Calculations on an O atom (in C6H19AlHfN3O2; bonded to H and Al; accepting an H bond from O) of the adsorbed product of the step Al-O-H* + Hf(NMe2)4 → Al-O-Hf(NMe2)3* + HNMe2 (earlier: AlMe3 monomer binds at O-H and loses Me as CH4, then H2O replaces the grafted group's Me with OH, releasing CH4 (twice)) on α-cristobalite SiO2(101) with 4.9 single silanols per nm² (coverage 0.61 per nm²) with r2SCAN+rVV10 (remark: the product may have lower forms) yield a d(O–H) of 0.96 Å, a d(O–Al) of 1.73 Å, a H···acceptor distance of the hydrogen bond accepted from O of 1.68 Å and a perpendicular height above the outermost heavy atom of the adsorbate-free substrate of 1.2 Å. With r2SCAN+rVV10, we obtain for a surface O atom (bonded to H and 2 Al; donating an H bond to O; 2.5 Å below the adsorbate-free surface's top heavy atom) beside reacted MeSO3H (split into CH3O3S (on Al) and H (on O)) on amorphous Al2O3 with 7.2 OH per nm² (coverage 0.90 per nm²) (remark: one small patch, and a learned potential made the glass; the surface is metastable, as it has a lower form; other products may be lower) a d(O–H) of 1.02 Å, a d$_{min}$(O–Al) of 1.80 Å, a largest bonded O–Al distance of 1.81 Å and a H-bond distance between its own H and the accepting O atom of 1.58 Å.